We ran PBE0-D3(BJ) on r²SCAN+rVV10 geometries on one N2 molecule in InGaZnO4 (amorphous) (at one cell's lowest site, centred 2.47 Å from the nearest atom of the undisturbed glass, closest contact N to Zn 2.47 Å) (remark: not checked against measurements; a learned potential made the glass) and found that its solution energy E_sol (gas-phase reference, negative = bound) is 0.54 eV.
When Ru interstitial in a-SiBCN with 8% H (charge 0, mean over cells' lowest sites) is calculated with r²SCAN+rVV10 on r²SCAN geometries (remark: not checked against measurements; the glass is a bond-switching model; the guest binds to a flaw of the glass in some cells; the glass settled further in some cells), the solution energy with bulk ruthenium as the reference state is 1.41 eV and the solution energy referenced to the isolated Ru atom is -5.26 eV.
When the V_O–Cl complex in tetragonal ruthenium oxide [P42/mnm, tetragonal] (Cl next to 3 Ru and 5 O, including the vacancy's formation, Cl taken from Cl2 gas, removed O referred to the pure element) is calculated with r²SCAN+rVV10 on rescaled r²SCAN geometries (remark: not checked against measurements; run without spin, though r2SCAN would give the crystal moments), the energy of solution ΔE_sol (ZPE not included) is 2.70 eV and the ΔE_sol (with r2SCAN ZPE correction) is 2.75 eV.
When F trapped at a vacancy in Au [Fm-3m] (F next to 12 Au, including the vacancy's formation, F taken from HF with release of H2) is calculated with PBEsol on rescaled r²SCAN geometries (remark: not checked against measurements; it has a very soft mode at the vacancy, so its vibrations are rough), the ΔE_sol (with r2SCAN ZPE correction) is 2.05 eV.
When nickel-site chromium (CrNi) in cubic nickel monoaluminide [Pm-3m, cubic] (rich limits set by the pure elements or spontaneous vacancies, ignoring other compounds) is calculated with optB86b-vdW on r²SCAN geometries (remark: not checked against measurements), the heat of solution of bulk chromium at the Ni-rich limit is 1.83 eV and the heat of solution of bulk chromium at the Al-rich limit is 0.77 eV.
When iridium-site zirconium (ZrIr) in orthorhombic iridium monosilicide [Pnma, orthorhombic] is calculated with optB86b-vdW on r²SCAN geometries (remark: not checked against measurements; may not be converged with the cell's size), the defect formation energy of dissolved Zr, chemical potentials fixed by bulk Zr and bulk Ir is 0.30 eV.
We ran PBEsol on r²SCAN geometries on titanium-site antimony (SbTi) in tetragonal N2TaTi [I41/amd, tetragonal] (an ordered alloy) (remark: not checked against measurements) and found that its defect formation energy of dissolved Sb, chemical potentials fixed by bulk Sb and bulk Ti is 8.07 eV.
When an interstitial vanadium atom in cubic trimolybdenum silicide [Pm-3n, cubic] is calculated with RPBE on r²SCAN geometries (remark: not checked against measurements), the E_sol(V) vs. bulk V is 5.91 eV.
When Ca on Ta's site in TaN [P-62m] (the lowest of the inequivalent sites, rich limits set by the pure elements or spontaneous vacancies, ignoring other compounds) is calculated with PBEsol on r²SCAN geometries (remark: not checked against measurements; may not be converged with the cell's size), the heat of solution of bulk calcium at the Ta-rich limit is 0.58 eV and the heat of solution of bulk calcium at the N-rich limit is -2.11 eV.
We ran PBEsol on rescaled RPBE geometries on an interstitial boron atom (B_i) in cubic elemental iron [Im-3m, cubic] (ferromagnetic, most stable site, B next to 6 Fe, B taken from α-rhombohedral B) (remark: the same calculation in RPBE missed its lab check on heats of solution) and found that its energy of solution ΔE_sol (ZPE not included) is 1.05 eV.
We ran optB86b-vdW on r²SCAN geometries on Mo on Nb's site in Nb4N3 [I4/mmm] (the lowest of the inequivalent sites, rich limits set by the pure elements or spontaneous vacancies, ignoring other compounds) (remark: not checked against measurements) and found that its heat of solution of bulk molybdenum at the Nb-rich limit is 1.02 eV and its heat of solution of bulk molybdenum at the N-rich limit is -0.99 eV.
When C trapped at a vacancy of V in V2N [P-31m] (C next to 6 V, host N displaced off the lattice sites, including the vacancy's formation, C taken from diamond, removed V referred to the pure element) is calculated with RPBE on rescaled r²SCAN geometries (remark: not checked against measurements; a site further from the vacancy may bind it more), the energy of solution ΔE_sol (ZPE not included) is 2.41 eV.